Simulation summary

compound; symmetry; theory; result
Ni2H; P-3m1, #164; r²SCAN; "lightness in the CIE L*a*b* color space 84; colour parameter a* -1; CIE 1976 b* coordinate 4; C* (CIELAB color) 4"
Ba5MnN5; C2/m, #12; r²SCAN; "elastic constant C11 79.6 GPa; elastic constant C12 29.3 GPa; elastic constant C13 16.2 GPa; elastic constant C22 75.4 GPa; elastic constant C23 23.8 GPa; elastic constant C33 49.3 GPa"
Au10Zn2Bi; Fmmm, #69; r²SCAN; total DOS at the Fermi energy calculated with SOC 0.32 per eV per atom
La2Pd4AuZn3; P-4m2, #115; r²SCAN; "plasma frequency ωp 4.19 eV; vF,rms 5.39 ×10⁵ m/s; ρ0 × λ 16.3 ×10⁻¹⁶ Ω m²; minimum plasma energy ħω_p 4.16 eV; plasma frequency along the direction where it is highest 4.20 eV; ρ0λ along the best axis 16.1 ×10⁻¹⁶ Ω m²"